| crystal | system | theory | remark | result |
|---|---|---|---|---|
| α-quartz SiO2(0001) with 9.7 geminal silanols per nm² | ordered monolayer of the silanetriol C12H25F3O3Si (O-H* + R-Si(OH)3 → O-Si(OH)2R* + H2O, R = 12,12,12-trifluorododecyl), 3.25 molecules per nm², 2 per cell | BEEF-vdW on rev-vdW-DF2 geometries | this kind of calculation missed its lab check; such changes were mostly too negative; the silanes aren't cross-linked | work function change upon coating (vacuum level shift, no band bending) 1.32 eV |
| bare m-HfO₂(-111) surface | ordered monolayer of the sulfonic acid C6H6O3S (R-SO3H → RSO3* + H*, R = phenyl, H* on a surface anion), 4.58 molecules per nm², 2 per cell | BEEF-vdW on rev-vdW-DF2 geometries | this kind of calculation missed its lab check; such changes were mostly too negative | work function change upon coating (vacuum level shift, no band bending) -1.51 eV |
| bare Ru(0001) | ordered monolayer of the sulfonic acid C12H26O3S (R-SO3H → RSO3* + ½ H2, R = dodecyl), 3.97 molecules per nm², 1 per cell | r2SCAN+rVV10 on rev-vdW-DF2 geometries | this kind of calculation missed its lab check; such changes were mostly too negative | WF shift vs. uncoated substrate -2.87 eV |
| unmodified copper (100) | ordered monolayer of the carboxylic acid C11H5F17O2 (R-COOH → RCOO* + ½ H2, R = 1H,1H,2H,2H-perfluorodecyl), 2.63 molecules per nm², 1 per cell | BEEF-vdW on rev-vdW-DF2 geometries | this kind of calculation missed its lab check; such changes were mostly too negative | WF shift vs. uncoated substrate 0.62 eV |
| pristine (100) face of TiN | ordered monolayer of the phosphonic acid C18H39O3P (R-PO(OH)2 → RPO3* + H2, R = octadecyl), 4.48 molecules per nm², 2 per cell | r2SCAN+rVV10 on rev-vdW-DF2 geometries | this kind of calculation missed its lab check; such changes were mostly too negative; includes a rearrangement of the surface | WF shift vs. uncoated substrate 0.84 eV |
| unmodified tungsten (110) | ordered monolayer of the carboxylic acid C7H6O2 (R-COOH → RCOO* + ½ H2, R = phenyl), 4.04 molecules per nm², 2 per cell | r2SCAN+rVV10 on rev-vdW-DF2 geometries | this kind of calculation missed its lab check; such changes were mostly too negative | WF shift vs. uncoated substrate -2.17 eV |
| unmodified gold (111) | ordered monolayer of the phosphonic acid C12H27O3P (R-PO(OH)2 → RPO3* + H2, R = dodecyl), 4.58 molecules per nm², 1 per cell | rev-vdW-DF2 | this kind of calculation missed its lab check; such changes were mostly too negative; without the herringbone reconstruction | WF shift vs. uncoated substrate -0.06 eV |
| bare monoclinic ZrO2(-111) | ordered monolayer of the carboxylic acid C9H18O2 (R-COOH → RCOO* + H*, R = octyl, H* on a surface anion), 2.25 molecules per nm², 1 per cell | optB88-vdW on rev-vdW-DF2 geometries | this kind of calculation missed its lab check; such changes were mostly too negative | work function change upon coating (vacuum level shift, no band bending) -1.14 eV |